Computed values

Q: What does SevenNet-0 (machine-learned potential) give for Ti₄TaCo₅ (P4/mmm, No. 123)?
A: The frequency of the lowest Γ-point optical mode (negative values denote imaginary frequencies) is 29.82 cm^-1.